| crystal | case | functional | remark | result |
|---|---|---|---|---|
| clean (110)-oriented NiAl surface | surface Al atom (bonded to 6 Ni and 2 Al, and to N of the adsorbate; 0.2 Å above the adsorbate-free surface's top heavy atom; one of 2 alike) beside reacted SiH(NMe2)3 (split into C6H18N3Si (on Al and Ni) and H (on Ni)), coverage 1.08 per nm² | PBEsol ΔSCF on r2SCAN+rVV10 geometries | its lab check passed, but had no case like this; other products may be lower | Al 2p3/2 binding energy shift relative to the substrate peak 0.42 eV |
| CH3N(CH2)CH2CHN(CH2)CH3(ads) → CH3NCH2CHN(CH2)CH3(ads) + CH2(ads) on mixed-terminated (Co/Si) CoSi(100) | - | harmonic transition-state theory on r2SCAN+rVV10//rev-vdW-DF2 | the same calculation in rev-vdW-DF2 missed its lab check on barriers; the slab's lower magnetic state isn't used | log10 k_fwd (s⁻¹) at 200 °C 1.6; log10 k_fwd (s⁻¹) at 300 °C 3.7; log10 k_fwd (s⁻¹) at 400 °C 5.2; log₁₀(k_−1/s⁻¹), reverse step, per site with θ = 1 for each reacting adsorbate, T = 300 °C 0.1 |
| the gas-phase ion-pair formation e⁻ + BrNO → NBr⁺ + O⁻ + e⁻ | - | r2SCAN-D4//ωB97X-D3(BJ) | not checked against measurements | thermochemical threshold at 0 K 14.69 eV |
| a free-standing (100) film of 2 cation layers cut from antipolar orthorhombic (Pbca) ZrO2 | indexed on a 10.1 × 5.3 × 5.1 Å cell, bare | one-shot HSE06 on r2SCAN+rVV10 orbitals and geometries | not checked against measurements; the k-mesh can miss a band edge | bulk-referenced electron affinity (average of the two surfaces) 2.48 eV |
| a-InGaZnO (In:Ga:Zn = 3:1:2) | O atom (bonded to 1 In, 1 Ga and 1 Zn; 3.90 Å from the defect) at interstitial H (charge +1; as a hydroxyl; nearest metals Zn at 2.3 Å, Zn at 2.3 Å, Zn at 2.5 Å, In at 2.6 Å and In at 2.7 Å) | r²SCAN | not checked against measurements; a learned potential made the glass; without the cell's charged background, about 0.2 eV higher per unit of positive charge; with the core hole its sign may differ | initial-state chemical shift of the O 1s binding energy from its mean in the defect-free film -0.19 eV; initial-state O 1s core-level binding energy shift relative to the same atom in the defect-free structure 0.11 eV |
| amorphous Si3N4 with 4.3 NH2 and 4.3 NH per nm², carrying the product of Mo(C6H6)2 → Mo(C6H6)* + C6H6 | reaction Mo(C6H6)* + H2 → Mo(H2)* + C6H6 (with the co-reactant's H-H bond parted), 1.16 nm² cell, gas at 10 Pa | transition-state theory on optB88-vdW//r2SCAN+rVV10 | not checked against measurements; a higher saddle may lie on the way; a lower path may exist; a structure isn't fully relaxed; includes a rearrangement of the surface; its edge-sharing tetrahedra may be unusually reactive; its electronic state is in doubt; one patch of a glass that a learned potential made; the adsorbed molecule has a nearly broken bond; the adsorbed product is no minimum; the precursor's own reaction is doubtful; the products lie above the transition state; the saddle may be that of another motion; the slab has a lower form; with estimated vibrations | log10 of the site-normalised net rate (s⁻¹) at 150 °C, parallel reactions not considered -21.3; log10 of the site-normalised net rate (s⁻¹) at 250 °C, parallel reactions not considered -16.8; log10 of the site-normalised net rate (s⁻¹) at 350 °C, parallel reactions not considered -13.7; log10 of the site-normalised net rate (s⁻¹) at 450 °C, parallel reactions not considered -11.5 |
| amorphous Al2O3 with 7.2 OH/nm² | reaction O-H* + MoO2Cl2 → O-MoO2Cl* + HCl at a full inhibitor layer of aniline (bound by aniline + OH* → C6H6N* + H2O; 4.5 per nm²), 1.11 nm² cell, gas at 10 Pa | transition-state theory on rev-vdW-DF2//r2SCAN+rVV10 | not checked against measurements; an unconfirmed saddle; one patch of a glass that a learned potential made; the slab has a lower form; with estimated vibrations | base-10 logarithm of the unimolecular rate constant from the adsorbed state in s⁻¹ at 400 °C -2.2 |
| In2O3 in the amorphous phase | O atom (bonded to 4 In; 2.53 Å from the defect) at an O vacancy (charge 0; the missing O was bonded to 4 In; nearest metals In at 2.0 Å, In at 2.0 Å, In at 2.4 Å, In at 2.7 Å and In at 4.0 Å) | LAK on r2SCAN geometries | such values missed their lab check; a learned potential made the glass; it may ionize in a larger cell | ¹⁷O quadrupolar coupling constant C_Q 1.08 MHz |